Simulation summary

When CsCl-type RuAl (structure optimized with r2SCAN) is calculated with LAK + Boltzmann transport with a constant mean free path (remark: the same calculation in r2SCAN missed its lab check), the weak-field ordinary Hall coefficient at 295 K is 1.42 ×10⁻¹⁰ m³/C.

When interstitial W in Mo2N (I41/amd) is calculated with RPBE on r2SCAN geometries (remark: not checked against measurements; the host's order may not be its lowest; the perfect host can distort, which makes this less sure; the ideal crystal is unstable in this method; a lower, rearranged form of the interstitial may be missing; it pushes an atom of Mo off its site), the solution energy of W relative to bulk W is 6.50 eV.

When La-substituted AlN in the zinc blende structure, with a La cation site fraction of 8.33% (fully relaxed Al44La4N48 supercell, one special quasi-random structure) is calculated with r2SCAN (remark: not checked against measurements), the lattice parameter a is 4.468 Å.

When a pair of neutral Zn and W atoms in vacuum (most stable electronic state found, E = 0 for the dissociated atoms) is calculated with scalar-relativistic r2SCAN (remark: not checked against measurements), the interaction energy at a separation of 0.8 Å is 435.3 eV and the interaction energy at a separation of 0.9 Å is 260.6 eV.

We ran rev-vdW-DF2 on BCl3 on θ-TaN(0001) with a full NH layer in place of the next N layer (non-dissociative adsorption, θ = 1.12 nm⁻²) (remark: not checked against measurements; an idealized termination; a bond of the surface opens) and found that its adsorbate binding energy Eb (more negative = stronger binding) is -0.83 eV.

We ran r2SCAN on r2SCAN+rVV10 geometries on an F atom (bonded to Hf of the surface) of reacted XeF2 (split into Xe (on Hf) and 2 × F (on Hf)) on clean (-111) face of HfO2 in the monoclinic phase (coverage = 0.76/nm2) (remark: other products may be lower) and found that its F Bader charge (ground state) is -0.68 e, its QTAIM charge of F in the presence of the core hole, including the hole's charge is 0.04 e and its change in adsorbate Bader electron population from the ground state to the core-hole state (overestimates electron transfer) is 0.28.

When gaseous Mg(O2CH)2 (name: bis(formato)magnesium) is calculated with ωB97M-V//ωB97X-D3(BJ) (remark: the ion is at best metastable), the Mg 3s character of the excess-electron orbital in the relaxed anion is 54 %, the O 2p character of the excess-electron orbital in the relaxed anion is 6 %, the excess-electron orbital weight outside the occupied free-atom shells (relaxed anion) is 36 % and the √⟨r²⟩ of the excess-electron orbital at the anion's equilibrium structure is 2.5 Å.

We ran r2SCAN ΔSCF on the (V_{Ga} + B_{Ga}) complex in wurtzite GaN (charge -3, atom: N with 3 Ga at 1.84 to 1.85 Å, 2.1 Å from the defect) (remark: such values missed their lab check) and found that its change in nitrogen 1s binding energy from its perfect-crystal value is -2.54 eV, its initial-state component of the nitrogen 1s XPS chemical shift, referenced to the defect-free host is -2.60 eV and its final-state contribution to the N 1s core-level shift relative to the perfect crystal is 0.06 eV.

When the point defect Ru_{i} in zincblende GaSb is calculated with DD-RSH-CAM (remark: a lower state may be missing; this method missed its lab check), the only stable charge state is 0.00 e.

We ran rev-vdW-DF2 on the dissociation of adsorbed IrI2 into adsorbed IrI and I on the Al/Ir-terminated IrAl(110) surface (remark: this method puts whole depositions too far uphill) and found that its reaction energy E_rxn, non-interacting separate adsorbates is 0.45 eV.

We ran PBEsol ΔSCF on r2SCAN+rVV10 geometries on a C atom (bonded to H, O and 2 C) of intact adsorbed AlMe2(OiPr) on bare Ru(0001) slab (coverage = 0.99/nm2) (remark: not checked against measurements; at best metastable, as a reacted form is lower) and found that its core-level C 1s binding-energy shift (relative to C bonded to H, O and 2 C in gaseous AlMe2(OiPr), after adding the adsorbate-free surface's work function) is -0.71 eV.

When the Ni(tmeda)Cl2/purge/Si3H8/purge thermal ALD cycle for NiSi on NiSi(111) (Ni/Si termination) (doses: 10 Pa for 2 s then 100 Pa for 10 s, with 5 s purges, tmeda: tetramethylethylenediamine) is calculated with a mean-field microkinetic model on RPBE//rev-vdW-DF2 (worse than guessing on published processes) (remark: this model missed its lab check; growth from the precursor alone may be false; the model has no sink for the precursor's carbon, so any that stays limits growth; no sign that the precursor is stable; some by-products' volatility is assumed; the precursor may be bound too weakly, as this method favours another spin; a dose's limit may be the assumed depth at some temperatures), the ALD process window, max. temperature (50–400 °C scanned) is 400 °C.

When the reaction Al(C2H5)3* → Al(C2H5)2* + C2H5* on Al/Ni-terminated NiAl(110) precovered with 2.1 CH2CHCH2 per nm² (cell cross-section 0.94 nm^2) is calculated with harmonic transition-state theory on RPBE//rev-vdW-DF2 (remark: only an estimate, as no saddle converged; may be too fast, as any rise to the separated fragments isn't counted; the reactant is unbound in this method, so this means little), the log10(kf/s⁻¹) at 200 °C is 7.1, the log10(kf/s⁻¹) at 300 °C is 7.9 and the log10(kf/s⁻¹) at 400 °C is 8.4.

When SrTiO3 perovskite (P1 structure, (110) film constrained to the SrMoO3 lattice) is calculated with r2SCAN+rVV10 (remark: not checked against measurements; its symmetry isn't settled), the effective coordination number (ECN) of titanium is 5.7, the max. Ti displacement from ideal site is 0.13 Å and the max. O displacement from ideal site is 0.14 Å.

When plasma-free ALD of Mo metal on Mo(110) by successive pulses of MoI4, CH3CH2I and H2 (doses: 10 Pa for 2 s then 100 Pa for 10 s then 100 Pa for 10 s, with 5 s purges) is calculated with a mean-field microkinetic model on RPBE//rev-vdW-DF2 (worse than guessing on published processes) (remark: this model missed its lab check; unlimited, CVD-like growth from an endless supply of gas), the net GPC (Mo, 200 °C) is 0.67 atoms/nm² and the net GPC (Mo, 300 °C) is 67 atoms/nm².

When the point defect Er_{Ga} in Ga1 In1 O4 Zn1 (R3m, #160) (ordered supercell, charge state 0, 1E+20 defects/cc, isotropic average) is calculated with r2SCAN + T-matrix and Boltzmann transport (remark: this method missed its lab check; the real, disordered material conducts heat much less well; probably a little high, from the phonon mesh), the decrease in the lattice contribution to the thermal conductivity at 300 K is 18 % and the additional thermal resistivity at 300 K is 9.1 m K/kW.